Simulation summary

AgCu₂ (space group C2/m, monoclinic), gold substitutional on silver (Au_Ag) (13-fold site), 1 in 12 by DFT-r2SCAN (remark: doubtful: it relaxed to a cell whose proportions differ from the given one's by over 8%) -> substitution energy -0.39 eV
Zn₂Sn₂As₃Sb (space group C2, monoclinic), gold substitutional on zinc (Au_Zn), 1 in 8 by PBEsol+D3 (remark: doubtful: it includes the strain energy of another functional's geometry) -> substitution energy 1.10 eV
WCoNi₂ (space group I4/mmm, tetragonal), copper substitutional on nickel (Cu_Ni), 1 in 18 by DFT-r2SCAN -> substitution energy 0.52 eV
Tl₂InBiBr₆ (space group R3, rhombohedral), tellurium substitutional on bromine (Te_Br) (site 2 of 2), 1 in 18 by DFT-HSE06 (remark: doubtful: it includes the strain energy of another functional's geometry) -> substitution energy 1.88 eV
In₃AlP₂Sb₂ (space group Pm, monoclinic), tin substitutional on indium (Sn_In) (site 3 of 3), 1 in 12 by DFT-r2SCAN -> substitution energy 1.26 eV
InSb (space group P3m1, trigonal), iridium substitutional on indium (Ir_In), 1 in 18 by DFT-PBEsol (remark: doubtful) -> substitution energy 1.51 eV
La5Ge2Te (space group Fmmm), Bi substituting for Ge (site 2 of 2), 1 in 8 by DFT-PBEsol -> substitution energy 0.15 eV
tetragonal PbTiO3 (space group P4mm), Sb substituting for Pb, 1 in 8 by MACE-MPA-0+D3(BJ) (machine-learned potential) -> substitution energy 0.69 eV
HfNb2CN2 (space group I4mm), P substituting for C, 1 in 5 by BEEF-vdW (remark: doubtful: it includes the strain energy of another functional's geometry) -> substitution energy 1.64 eV
AlBiS₂ (space group C2/m, monoclinic), lead substitutional on aluminum (Pb_Al), 1 in 8 by DFT-HSE06 (remark: doubtful) -> substitution energy 3.75 eV
Ge₂SnF₈ (space group C2/m, monoclinic), oxygen substitutional on fluorine (O_F) (site 3 of 3), 1 in 24 by r²SCAN+rVV10 -> substitution energy 2.00 eV
TiNb₂Al₂ (space group P4/mbm, tetragonal), manganese substitutional on titanium (Mn_Ti), 1 in 6 by SevenNet-l3i5 (machine-learned potential) -> substitution energy 0.91 eV
CuGaSiSe₄ (space group I-4, tetragonal), zinc substitutional on gallium (Zn_Ga), 1 in 5 by PBEsol+D3(BJ) (remark: doubtful: it includes the strain energy of another functional's geometry) -> substitution energy 0.75 eV
Ca₄Sn₃GeN₈ (space group R-3m, rhombohedral), bismuth substitutional on tin (Bi_Sn), 1 in 6 by DFT-HSE06 (remark: doubtful: it includes the strain energy of another functional's geometry) -> substitution energy 3.16 eV
TiS2 (space group I41/amd), Pd substituting for Ti, 1 in 8 by WC (remark: doubtful: it includes the strain energy of another functional's geometry) -> substitution energy 3.92 eV
Mg₂TiIr₅B₂ (space group P4/mbm, tetragonal), carbon substitutional on boron (C_B), 1 in 8 by DFT-r2SCAN (remark: doubtful) -> substitution energy 2.32 eV
Ga₅AlAs₄Sb₂ (space group P3m1, trigonal), bismuth substitutional on antimony (Bi_Sb) (next to 4 Ga), 1 in 8 by rev-vdW-DF2 (remark: doubtful: it includes the strain energy of another functional's geometry) -> substitution energy 0.52 eV
GeBiTe3 (space group P-1), P substituting for Ge, 1 in 6 by DFT-PBEsol -> substitution energy 0.61 eV
A15 Nb₃Sn, platinum substitutional on niobium (Pt_Nb), 1 in 24 by r²SCAN+SOC (remark: doubtful: it includes the strain energy of another functional's geometry) -> substitution energy -1.11 eV
2H-WS2 (space group P63/mmc), Au substituting for W, 1 in 8 by MACE-MPA-0+D3(BJ) (machine-learned potential) -> substitution energy 5.09 eV
Ag12Ga3Sn (space group P4/mmm), Li substituting for Ga (site 2 of 2), 1 in 6 by r²SCAN+SOC (remark: doubtful: it includes the strain energy of another functional's geometry) -> substitution energy -0.70 eV
CsCuS (space group Cmcm, orthorhombic), selenium substitutional on sulfur (Se_S), 1 in 12 by MACE-MPA-0+D3(BJ) (machine-learned potential) -> substitution energy 0.38 eV
Zr₄NiCu (space group I422, tetragonal), hafnium substitutional on zirconium (Hf_Zr), 1 in 16 by DFT-r2SCAN -> substitution energy 0.03 eV
Ag₅CuAl₄ (space group Pm, monoclinic), zinc substitutional on silver (Zn_Ag) (site 4 of 5), 1 in 20 by DFT-HSE06 -> substitution energy 0.10 eV
YMnPt₆ (space group P4/mmm, tetragonal), copper substitutional on platinum (Cu_Pt) (next to 4 Mn and 8 Pt), 1 in 24 by DFT-r2SCAN -> substitution energy 0.20 eV
monoclinic Gd₂O₃ (space group C2/m, monoclinic), tantalum substitutional on gadolinium (Ta_Gd) (site 1 of 3), 1 in 12 by DFT-r2SCAN (remark: doubtful: it includes the strain energy of another functional's geometry) -> substitution energy 5.05 eV
ScNi₆Ge₄ (space group P-6m2, hexagonal), indium substitutional on germanium (In_Ge) (9-fold site), 1 in 12 by r²SCAN+SOC (remark: doubtful: it includes the strain energy of another functional's geometry) -> substitution energy 1.43 eV
Rh₂NiInB (space group P2/m, monoclinic), selenium substitutional on boron (Se_B), 1 in 6 by DFT-PBEsol -> substitution energy 2.56 eV
Sr5Ag2Zn (space group Fmmm), K substituting for Sr (9-fold site), 1 in 20 by DFT-HSE06 -> substitution energy 0.65 eV
MgZn2-type Na₂Ba, magnesium substitutional on sodium (Mg_Na) (site 1 of 2), 1 in 24 by DFT-r2SCAN -> substitution energy 0.09 eV
KCuS (space group Pnma, orthorhombic), lead substitutional on copper (Pb_Cu), 1 in 8 by vdW-DF2 (remark: doubtful: it includes the strain energy of another functional's geometry) -> substitution energy 1.39 eV
InGa5Sb6 (space group P2), Sn substituting for Sb (next to 3 Ga and 1 In), 1 in 12 by PET-OMat-S (machine-learned potential) -> substitution energy 0.44 eV